| Compound | Space group | Case | Functional | Remark | Result |
|---|---|---|---|---|---|
| O⁻ formation from gas-phase PbO by electron attachment with loss of atomic Pb | - | - | B2GP-PLYP-D3(BJ)//ωB97X-D3(BJ) | not checked against measurements; an atom's spin-orbit lowering may be too small | reaction threshold energy from thermochemistry at 0 K 2.87 eV |
| Si | Fd3̄m, no. 227 | ordered Ge-for-Si substitution (1 per 8 Si sites), neutral Si₇Ge supercell, space group P4̄3m, (111)[112̄] shear, all other stress components relaxed | r²SCAN | - | Cauchy shear stress τ under 21% shear deformation 7.94 GPa; Cauchy shear stress τ under 24.5% shear deformation 8.36 GPa; Cauchy shear stress τ under 28% shear deformation 8.67 GPa; Cauchy shear stress τ under 31.5% shear deformation 8.87 GPa; Cauchy shear stress τ under 35% shear deformation 8.84 GPa; Cauchy shear stress τ under 38.5% shear deformation 8.96 GPa |
| CHOH(ads) → COH(ads) + H(ads) on Ti₅Si₃(0001) with mixed Si/Ti termination | - | - | r2SCAN+rVV10//rev-vdW-DF2 | not checked against measurements; run without spin, with rev-vdW-DF2's change with spin added; the program warned about an electronic state | reaction energy E_rxn, non-interacting separate adsorbates -0.84 eV |
| perovskite SrHfO₃ with 1 Sc and 1 Nb both substituting for Hf per 8 formula units | - | minimum-energy configuration among those sampled, fully optimized, P1̄ symmetry, a ≤ b ≤ c in pseudocubic notation | PBEsol on r2SCAN+rVV10 geometries | this method missed its lab check | high-frequency dielectric constant along a 4.56; clamped-ion permittivity along the b axis 4.59; ε_∞ (E ∥ c) 4.60 |
| bare W(110) | - | surface W atom (bonded to 10 W, and to 2 C and Ru of the adsorbate; 0.1 Å below the adsorbate-free surface's top heavy atom) beside intact adsorbed tricarbonyl(2,3-dimethylbutadiene)ruthenium, coverage 0.88 per nm² | r2SCAN ΔSCF on r2SCAN+rVV10 geometries | its lab check passed, but had no case like this; at best metastable, as a reacted form is lower | W 4f7/2 core-level binding energy (CLBE, Fermi-level reference, aligned to one measured peak) 30.91 eV; XPS chemical shift of W 4f7/2 from the substrate component -0.48 eV; W 4f7/2 BE shift from the substrate line (initial-state part only) -0.40 eV; core-hole screening contribution to the W 4f7/2 BE shift relative to the substrate signal -0.08 eV |
| crystalline LaCl₃ | P63/m | etch reaction LaCl3(s) + 3 Hhfac(g) → La(hfac)3(g) + 3 HCl(g) | HSE06-D3(BJ)//r2SCAN+rVV10 | only r2SCAN+rVV10 has a lab check's verdict | ΔE_rxn per atom removed (overall reaction) 2.38 eV |
| bare (100)-oriented TiN surface | - | ordered monolayer of the phosphonic acid C12H27O3P (R-PO(OH)2 → RPO3* + H2, R = dodecyl), 3.74 × 10¹⁴ molecules/cm², 1 per cell | optB88-vdW on rev-vdW-DF2 geometries | not checked against measurements | grafting energy per molecule from the vapour onto the ungrafted surface (favourable when negative) -4.26 eV |
| the reactant complex of the gas-phase reaction HfCpCl3 + B(OH)(OSiH3)2 → Hf(OB(OSiH3)2)Cl3 + CpH | - | singlet; second reactant: a molecular model of boron's hydroxyl; surface modeled: silica | PBE0-D3(BJ)//ωB97X-D3(BJ) | not checked against measurements | relative enthalpy at 298 K (vs. separated reactants) -32.6 kJ/mol |
| NbRh | Pmma, no. 51 | - | r2SCAN + spin-orbit coupling | not checked against measurements; the lattice has imaginary phonons at 295 K in one or more functionals | ρ₀λ product along a (constant mean free path approximation) 12.0 ×10⁻¹⁶ Ω m²; product of bulk resistivity and electron mean free path for current along b, with constant mean free path 6.67 ×10⁻¹⁶ Ω m²; ρλ along the c axis at constant λ 7.59 ×10⁻¹⁶ Ω m²; product of bulk resistivity and electron mean free path, averaged over current directions, with constant mean free path 8.22 ×10⁻¹⁶ Ω m² |
| reaction SiH3Cl* → SiH2Cl* + H* on Si-terminated CoSi2(111) precovered with 5.4 SiCl per nm² | - | periodic surface cell of 1.12 square nanometres | optB88-vdW//rev-vdW-DF2 | the same calculation in rev-vdW-DF2 missed its lab check on clean surfaces' barriers; DFT didn't follow the whole path | energy barrier for the surface reaction from the adsorbed initial state 0.79 eV; E_TS − E(separately adsorbed products) 1.18 eV |
| Ru/o-Hf₀.₅Zr₀.₅O₂/Ru stack in short circuit ((111)-oriented Pca2_1 film, (0001)-oriented metal) | - | 6 cation planes thick, ordered alloy, hcp Ru strained to fit the film, abrupt single-domain model, polarization counted from cubic fluorite, with Al in place of all the outermost cations and 1/2 O removed for each outermost cation at its top interface, polarized toward the top interface | r2SCAN+rVV10 | not checked against measurements | electron barrier shift ΔΦ_e at the upper interface (nonstoichiometric minus stoichiometric) -0.21 eV |
| Ru(0001) bearing a Cp adlayer | - | periodic surface cell of 1.59 square nanometres | rev-vdW-DF2 | lies above a mixture of thinner and denser layers in rev-vdW-DF2 | eΦ at an adsorbate coverage of 3.8 per nm² 3.79 eV; average QTAIM (Bader) charge per adsorbate at 3.8 nm⁻² -0.43 e |
| gas-phase ion-pair formation e⁻ + GeMe3(SiCl3) → GeMe3⁺ + SiCl3⁻ + e⁻ | - | - | r2SCAN-D4//ωB97X-D3(BJ) | not checked against measurements | reaction threshold energy from thermochemistry at 0 K 6.79 eV |
| surface reaction CH₃C(O)NCH₂_ads → CH₃C(O)NCH_ads + H_ads on single-crystal Ni(111) | - | - | optB88-vdW//rev-vdW-DF2 | the same calculation in rev-vdW-DF2 missed its lab check | energy barrier for the surface reaction from the adsorbed initial state 0.79 eV; transition-state energy relative to the gas-phase reactant -1.39 eV |
| surface decomposition of SiBrI₃* to SiBrI₂* + I* on the Si termination of NbSi₂(101̄2) | - | - | harmonic transition-state theory on optB88-vdW//rev-vdW-DF2 | the same calculation in rev-vdW-DF2 missed its lab check on barriers; it probably has a faster way to split | log₁₀ of the forward rate constant k_f (s⁻¹) at 200 °C 12.3; log₁₀ of the forward rate constant k_f (s⁻¹) at 300 °C 12.3; log₁₀ of the forward rate constant k_f (s⁻¹) at 400 °C 12.3; base-10 logarithm of the per-site reverse rate constant in s⁻¹ at 300 °C and unit coverages -1.3; log10 γ at 300 °C, γ = reaction probability per gas-surface collision 0.0 |
| [Ti(H₃SiO₄)(OH)(H₂O)₄]²⁺(aq) + H₄SiO₄(aq) ⇌ [Ti(H₃SiO₄)₂(H₂O)₄]²⁺(aq) + H₂O | - | ligand, in any protonation state: silicate | PBE0-D3(BJ)/SMD//B3LYP-D4 with no outer waters | not checked against measurements, and ωB97M-V/SMD's mean absolute error on binding constants is 8.1 log units | log10 equilibrium constant (25 °C) 0.4 |
| substitutional F at the O site in a-InGaZnO with In:Ga:Zn = 3:1:1 | - | fourfold O site in the pristine host, with Ga at 2.00 Å and In at 2.19, 2.32 and 2.34 Å | HSE06 (relaxed in HSE06) | a learned potential made the glass; not checked against measurements; one site in one model | E_c − ε(+/-) -0.69 eV |
| amorphous In-Ga-Zn-O (In:Ga:Zn = 2:2:1) | - | Ga atom (bonded to 5 O; 3.87 Å from the defect) at interstitial H (charge -1; as H on metal; nearest metals In at 2.0 Å, Ga at 2.1 Å, In at 2.2 Å, Ga at 2.6 Å and Ga at 3.0 Å) | HSE06 on r2SCAN geometries | such values missed their lab check; a learned potential made the glass; usually not the lowest form at this charge | C_Q (e²qQ/h) of ⁷¹Ga -20.3 MHz |
| polar orthorhombic (Pca21) Hf0.5Zr0.5O2 with Mg on 3.12% of the cation sites and compensating vacancies on 1.56% of the O sites | - | (001) film at -3% biaxial strain, one quasi-random Zr16Hf15MgO63 cell, uniform polarization reversal with oxygen crossing the cation planes, through Pbcm | r2SCAN+rVV10 | - | volume per cation site at the transition state 32.19 Å^3; computed E_gap (at the transition state) 4.13 eV |
| amorphous Ga2O3 | - | O atom (bonded to 2 Ga; 2.92 Å from the defect) at an O vacancy holding one H (charge +1; as H on metal; the missing O was bonded to 3 Ga; nearest metals Ga at 1.9 Å, Ga at 2.2 Å, Ga at 2.3 Å, Ga at 3.3 Å and Ga at 3.7 Å) | LAK on r2SCAN geometries | such values missed their lab check; a learned potential made the glass | C_Q (e²qQ/h) of ¹⁷O -5.12 MHz |
| loss of Cl⁻ from gaseous ScOCl⁻ to give ScO | - | - | ωB97M-V//ωB97X-D3(BJ) | not checked against measurements | dissociation energy (T = 0 K) 2.50 eV |
| the aqueous equilibrium [Zr(C3H2O4)(OH)2(H2O)3] + C3H4O4 ⇌ [Zr(C3H2O4)2(H2O)4] + H2O | - | ligand, in any protonation state: malonate | LC-ωPBE-D3(BJ)/SMD//B3LYP-D4 with no outer waters | not checked against measurements, and ωB97M-V/SMD's mean absolute error on binding constants is 8.1 log units | log10 equilibrium constant (25 °C) 5.3 |
| alpha-quartz SiO2 | P3221 | B on Si's site next to P on Si's site, charge -1, spin 1/2, about C1 symmetry, nucleus: P with 4 O at 1.60 to 1.75 Å, part of the defect and with the most spin | r2SCAN on HSE06 geometries | this charge is never the stable one; the isotropic part lacks core polarization | ³¹P isotropic hyperfine interaction a_iso 3085 MHz; dipolar ³¹P hyperfine coupling T (A∥ = A_iso + 2T) 128 MHz |
| gaseous V(OMe)3 | - | name: trimethoxovanadium | binary-encounter-Bethe (BEB) theory on Hartree-Fock orbitals with an ωB97M-V threshold | not checked against measurements; Hartree-Fock's electronic state may differ from DFT's | Maxwellian-averaged ionization rate coefficient at an electron temperature of 2 eV 3.6e-16 m³/s; Maxwellian-averaged ionization rate coefficient at an electron temperature of 3 eV 2.6e-15 m³/s; Maxwellian-averaged ionization rate coefficient at an electron temperature of 5 eV 1.7e-14 m³/s; Maxwellian-averaged ionization rate coefficient at an electron temperature of 10 eV 9.7e-14 m³/s |